First-principles data

formula & space group & system & theory & result \\
\hline
Rh-Ir-Pt-Al compound RhIr$_{2}$PtAl$_{4}$ & No. 123 & - & r²SCAN & density 12.06 g/cm³; energy above competing phases 54 meV/atom; cohesive energy 6.00 eV/atom; states at Fermi level 0.31 per eV per atom \\
Zn2F5 & Cmmm & wavelength: 633, thickness: 10 & PBEsol, for the best-conducting or the mean polarisation & energy of the lowest plasmon for the best-conducting or the mean polarisation 2.89 eV \\
ZrCuGe (zirconium copper germanide) & No. 194 & - & r²SCAN & formation energy -0.6 eV per atom \\
double perovskite Ba$_{2}$CdTeO$_{6}$ & - & - & r²SCAN & mean electron effective mass 0.27 electron masses \\